Calculated properties

thortveitite-type scandium pyrogermanate, O 1s core electrons / HSE06 hybrid DFT / E_B referred to the valence-band maximum (VBM) 526.69 eV
BiScTe3 (R3m), at 600 K / r2SCAN+rVV10 / frequency below which phonons contribute 50% of κ_L in 100 nm grains 36 1/cm / frequency below which phonons contribute 90% of κ_L in 100 nm grains 75 1/cm
Ba₃S₆ScY (No. 167), at 600 K / r2SCAN+rVV10 / single-grain lattice thermal conductivity κ_l (a axis, 100 nm grain) 0.82 W m-1 K-1 / single-grain lattice thermal conductivity κ_l (b axis, 100 nm grain) 0.82 W m-1 K-1 / single-grain lattice thermal conductivity κ_l (c axis, 100 nm grain) 1.4 W m-1 K-1
Ca₂Al(SO₄)₂ClF₂·4H₂O (No. 87) / r2SCAN meta-GGA / ΔE_hull 2 meV atom⁻¹ / cohesive energy E_c 4.44 eV atom⁻¹ / density ρ 2.38 g/cm3
PtSeSn (No. 29) / r2SCAN + SOC (remark: The undoped crystal's own electrons and holes change the coefficient by 10 μV/K or more up to 10¹⁹ per cm³ at 600 K and up to 10²⁰ at 900 K, and the second set's often at heavier doping and lower temperature too. Those values, of which some even have their sign reversed, hang on the gap, and on giving electrons and holes the same relaxation time. r2SCAN usually makes a gap too narrow. HSE06 gives these bands a gap of 0.67 eV) / equilibrium electron-hole pair density of the undoped crystal at 300 K 2e+15 cm^-3 / equilibrium electron-hole pair density of the undoped crystal at 600 K 7e+17 cm^-3 / equilibrium electron-hole pair density of the undoped crystal at 900 K 7.6e+18 cm^-3
AlSiTe₃ (No. 162), n-type conduction / HSE06 + SOC / S (300 K, doping 1e+18 cm⁻³) -498 μV/K / S (300 K, doping 1e+19 cm⁻³) -302 μV/K / S (300 K, doping 1e+20 cm⁻³) -130 μV/K / S (300 K, doping 1e+21 cm⁻³) -47 μV/K
lithium pyroarsenate (No. 2) / r2SCAN meta-GGA / largest phonon frequency in the Brillouin zone 956 1/cm / highest zone-centre LO frequency 956 1/cm / average phonon frequency ⟨ω⟩ 431 1/cm / Debye temperature from the mean phonon frequency 827 K / largest gap in the vibrational density of states (VDOS) 149 1/cm / phonon zero-point energy E_ZP 80.2 meV atom⁻¹
CsLiBr2 (P4/nmm) / r2SCAN+rVV10 / average vibrational frequency of the cesium atoms 55 1/cm / average vibrational frequency of the lithium atoms 260 1/cm / average vibrational frequency of the bromine atoms 81 1/cm